Calculated properties

a free-standing (101) film of 8 cation layers cut from tetragonal (P42/nmc) ZrO2, indexed on a 3.6 × 3.6 × 5.2 Å cell, with 4 × (O replaced by 2 F) on each face per 45 Å² cell / LDA on r2SCAN+rVV10 geometries (remark: not checked against measurements) / bulk energy of the parent phase with respect to monoclinic P21/c bulk 54.7 meV per cation
freestanding (111)-oriented HfO2 thin film 5 cation layers thick, cut from the ferroelectric orthorhombic Pca2_1 phase, polar axis [001], NH occupying surface O sites at a coverage of 2 per 45 Å² on each face / PBEsol on r2SCAN+rVV10 geometries (remark: not checked against measurements) / bulk energy of the parent phase with respect to monoclinic P21/c bulk 60.0 meV per cation
a free-standing (011) film of 8 cation layers cut from polar orthorhombic (Pca21) Hf0.5Zr0.5O2, polar axis c, Hf and Zr in alternate planes, with 3 × (O replaced by 2 F) on each face per 37 Å² cell / r2SCAN on r2SCAN+rVV10 geometries (remark: not checked against measurements) / bulk energy of the parent phase with respect to monoclinic P21/c bulk 54.6 meV per cation / E_vac(P+ face) − E_vac(P− face) -1.20 eV